Simulation summary

| Formula | Symmetry | Case | Functional | Remark | Result |
|---|---|---|---|---|---|
| α-quartz SiO2 | - | K–Al defect pair (K_i–Al_Si), charge +1, spin 1/2, about C1 symmetry, nucleus: O with 1 Si at 1.63 Å, 1 Al at 1.75 Å and 1 K at 2.87 Å, 2.37 Å from the atom with the most spin | DD-PBE0 on HSE06 geometries | HSE06, which gave the structure, may spread the hole too far | isotropic ¹⁷O hyperfine coupling a -42.9 MHz; axial ¹⁷O hyperfine coupling b (A∥ = a + 2b) -51.3 MHz; quadrupole coupling eQVzz/h of ¹⁷O 5.29 MHz; net spin on the atom (in its Voronoi cell) 0.298 electrons |
| bare W(110) surface | - | band of the C-O stretch of O bonded to C and W (mixed with the antisymmetric deformation of CH3 bonded to C; the higher in wavenumber of 2 such; one mode per cell) at the reacting site after the step Ru(dmbd)(CO)3 → Ru(dmbd)(CO)2* + CO* (dmbd = 2,3-dimethylbutadiene), lateral cell size 1.1 nm² | r²SCAN+rVV10 | not checked against measurements; the product may have lower forms | infrared intensity (per cell, field normal to the surface) 12 km/mol |
| 4H-SiC | P63mc | Be on Si's site next to interstitial F, 4H polytype, charge 0, spin 1/2, on the hexagonal site of Si, about Cs symmetry | PBEsol on HSE06 geometries | - | net spin on all the Be atoms 0.04 electrons; net spin on all the C atoms 0.86 electrons; net spin on all the F atoms 0.03 electrons; net spin on all the Si atoms 0.07 electrons |
| α-Al2O3(0001) (hydroxylated, bridging OH: 15.3 nm⁻²) | - | band of the bend of OH bonded to two Al and Ti (the 2nd highest in wavenumber of 4 such; one mode per cell) at the reacting site after the step O-SiMe3* + TiCl4 → O-TiCl3* + SiMe3Cl (earlier: SiMe3(NMe2) binds at O-H and loses NMe2 as HNMe2), lateral cell size 1.4 nm² | r²SCAN+rVV10 | such values missed their lab check in r2SCAN+rVV10; the product may have lower forms | harmonic wavenumber 1097 cm-1; harmonic wavenumber with D in place of H 818 cm-1 |